Simulation summary

[r2SCAN+SOC] ordered Hf0.5Ti0.5Ga2 (No. 119), Hg-for-Ga substitution (Hg(Ga)) (next to 6 Ga, 2 Hf and 4 Ti), substitution level 1/16: electronic density of states near the Fermi level (within about 0.4 eV) = 0.335 states/eV per atom
[r2SCAN] cubic perovskite BaNbO3: electronic density of states near the Fermi level (within about 0.4 eV) = 0.253 states/eV per atom, VRH shear modulus G = 96.95 GPa, Hill Young's modulus EH = 247.6 GPa, C11 = 340.5 GPa, C12 = 107.5 GPa, C44 = 85.74 GPa
[PBE] titanium (Ti) (No. 225): electronic density of states near the Fermi level (within about 0.4 eV) = 1.620 states/eV per atom
[PBE+D3] Al3Mg5 (No. 38): electronic density of states near the Fermi level (within about 0.4 eV) = 0.431 states/eV per atom